Simulation summary

Within r2SCAN+U and HSE06, NiIrSbO₆ (space group P4₂nm) is found to have an elastic constant (C11) of 269 GPa, an elastic constant (C12) of 186 GPa, an elastic constant (C13) of 153 GPa, an elastic constant (C33) of 450 GPa, an elastic constant (C44) of 111 GPa and an elastic constant (C66) of 197 GPa.

Sr₆Ni₅O₁₅ (space group R32) was studied in r2SCAN+U and HSE06, where its elastic constant (C11) equals 191 GPa, its elastic constant (C12) equals 69.1 GPa, its elastic constant (C13) equals 64.4 GPa, its elastic constant (C33) equals 291 GPa, its elastic constant (C44) equals 39.7 GPa and its elastic constant (C14) equals -4.1 GPa.